DFT results

compound & space group & method & onset of direct absorption at 1 per μm [eV] & theoretical onset above band gap [eV] & onset of direct absorption at 10 per μm [eV] & direct absorption at 589 nm [per μm] & efficiency of an ideal solar cell 0.5 μm thick by direct absorption [%] \\
\hline
BaCoF$_4$ & I4/mcm & r2SCAN+U shifted to the HSE06 gap & 5.09 & 0.30 & 7.37 & 0.00 & 0.0 \\